Calculations on Mg4ZnO5 [No. 71] with rigid-ion Morse (force field) yield a GH of 103.1 GPa, an aggregate Young's modulus Y (VRH) of 257.9 GPa, an isotropic Poisson ratio (VRH) of 0.251, a speed of sound (longitudinal, polycrystalline) of 8.516 km s⁻¹, an isotropic aggregate VS of 4.913 km s⁻¹ and a Debye temperature from elastic wave velocities of 768.6 K.
Calculations on Be3CdZn2S6 [No. 156] with PET-OMat-S (machine-learned potential) yield a GH of 36.49 GPa, an aggregate Young's modulus Y (VRH) of 93.74 GPa, a C11 of 115.8 GPa, a C12 of 46.51 GPa, a C13 of 40.28 GPa and a C33 of 174.2 GPa.
With PET-MAD-S 1.6 (machine-learned potential), we obtain for Ti3WIn2 [No. 123] a GH of 46.22 GPa, an aggregate Young's modulus Y (VRH) of 121.1 GPa, a C11 of 157.6 GPa, a C12 of 89.80 GPa, a C13 of 83.25 GPa and a C33 of 133.8 GPa.
With GGA-PBEsol, we obtain for Pb5SnTe6 [P-3m1] a GH of 27.79 GPa, an aggregate Young's modulus Y (VRH) of 69.16 GPa, a C11 of 80.71 GPa, a C12 of 19.42 GPa and a C13 of 35.00 GPa.
Calculations on TiRuAl2 [No. 216] with PET-MAD-S 1.6 (machine-learned potential) yield a GH of 60.15 GPa, an aggregate Young's modulus Y (VRH) of 160.8 GPa, a C11 of 196.6 GPa, a C12 of 147.7 GPa, a C44 of 108.2 GPa and an isotropic Poisson ratio (VRH) of 0.337.
With PET-MAD-S 1.6 (machine-learned potential), we obtain for Sr2AuCu [No. 38] a GH of 17.75 GPa, an aggregate Young's modulus Y (VRH) of 45.80 GPa, an isotropic Poisson ratio (VRH) of 0.290, a speed of sound (longitudinal, polycrystalline) of 3.089 km s⁻¹, an isotropic aggregate VS of 1.680 km s⁻¹ and a Debye temperature from elastic wave velocities of 182.1 K.
Calculations on Mg7HgO8 [No. 47] with GGA-PBEsol yield a GH of 85.19 GPa, an aggregate Young's modulus Y (VRH) of 215.8 GPa, an isotropic Poisson ratio (VRH) of 0.267, a speed of sound (longitudinal, polycrystalline) of 7.229 km s⁻¹ and an isotropic aggregate VS of 4.076 km s⁻¹.
With MACE-MPA-0 (machine-learned potential), we obtain for HfZnNiAl [P63mc] a GH of 75.65 GPa, an aggregate Young's modulus Y (VRH) of 192.4 GPa, a C11 of 240.0 GPa, a C12 of 93.33 GPa, a C13 of 82.66 GPa and a C33 of 264.9 GPa.
With PET-MAD-S 1.6+D3(BJ) (machine-learned potential), we obtain for Sr2H2BrI [No. 99] a GH of 20.13 GPa, an aggregate Young's modulus Y (VRH) of 49.42 GPa, a C11 of 69.95 GPa, a C12 of 17.09 GPa, a C13 of 21.73 GPa and a C33 of 30.61 GPa.
Calculations on Zn4SSeTe2 [No. 156] with Stillinger-Weber (force field) yield a GH of 34.12 GPa, an aggregate Young's modulus Y (VRH) of 90.37 GPa, a C11 of 152.9 GPa, a C12 of 75.18 GPa, a C13 of 53.06 GPa and a C33 of 117.1 GPa.
With PET-OMat-S (machine-learned potential), we obtain for Rb2AsBr5 [No. 107] a GH of 4.54 GPa, an aggregate Young's modulus Y (VRH) of 11.56 GPa, a C11 of 14.78 GPa, a C12 of 4.89 GPa, a C13 of 6.05 GPa and a C33 of 13.10 GPa.
Calculations on Sr2SSe [R-3m] with r²SCAN yield a GH of 32.37 GPa, an aggregate Young's modulus Y (VRH) of 79.41 GPa, a C11 of 89.08 GPa, a C12 of 24.55 GPa and a C13 of 31.60 GPa.